First-principles data

r2SCAN on r2SCAN+rVV10 geometries gives reacted H2S (split into SH (on Si) and H (on N)) on β-Si$_{3}$N$_{4}$ (0001) surface without adsorbates (coverage = 0.67/nm2) (remark: the surface is metastable, as it has a lower form; other products may be lower) a ΔVL on adsorption with respect to the adsorbate-free substrate of 0.03 eV.

r2SCAN on r2SCAN+rVV10 geometries gives reacted Sn(NMe2)4 (split into C7H21N3Sn (with CH3 from the slab, with no bond to the surface) and C2H6N (on Si)) on CH$_{3}$-capped (101) facet of SiO$_{2}$ in the α-cristobalite phase with 4.9 Si–CH$_{3}$ bonds per nm² (coverage = 0.61/nm2) (remark: other products may be lower) a ΔVL on adsorption with respect to the adsorbate-free substrate of -0.05 eV.